Simulation summary

Calculations on TaMnSi [P-62m] with GGA-PBE yield a shear modulus μ of 113.6 GPa and a Young's modulus E of 287 GPa.